{"compound": "3C-SiC", "space_group": "F-43m", "system": "Mg(C) defect, neutral, Mg relaxed off the site, like an interstitial beside a vacancy", "method": "DFT-r2SCAN", "Mg–C distance for the 3 nearest C atoms among the neighbors of Mg and of its initial site [Å]": 2.11, "longitudinal force constant between Mg and each of the 3 nearest C atoms neighboring it or its starting site [eV/Å²]": 5.3, "Mg–Si distance for the 3 nearest Si atoms among the neighbors of Mg and of its initial site [Å]": 2.27, "longitudinal force constant between Mg and each of the 3 nearest Si atoms neighboring it or its starting site [eV/Å²]": 11.7, "interatomic distance between Mg and the 4th nearest of the silicon atoms neighboring it or its starting position [Å]": 2.76, "longitudinal spring constant between magnesium and its 4th nearest silicon atom among the neighbors of its relaxed and initial positions [eV/Å²]": 2.1}